Simulation summary

HISS run on O interstitial in amorphous InGaZnO4 (cooling rate 270 K/ps), at a site where it rests at charge 0 as a peroxide ion, with O bonded to Zn at 2.00 Å, In at 2.09 Å, and O bonded to In at 2.12 Å, Zn at 2.27 Å, Zn at 2.32 Å (remark: a learned potential made the glass; not checked against measurements, and a related check on crystals missed; one site in one model; includes a lasting rearrangement of the glass) finished: (0/2-) thermodynamic transition level below the conduction band edge = 1.46 eV, (0/2-) thermodynamic transition level above the valence band edge = 1.68 eV